First-principles data

## K2ClBr in P4/mmm
r²SCAN results
average volume per atom: 33.7 Å³/atom

## Cu6TaNbSe8 in P-42m, tetragonal
GGA-PBEsol results
formation energy per atom: -0.49 eV per atom

## B20 ruthenium monosilicide
GGA-PBE results
average volume per atom: 13.3 Å³/atom

## Ni2CuSn in F-43m, cubic
PET-OMat-S (machine-learned potential) results
formation energy per atom: -0.06 eV per atom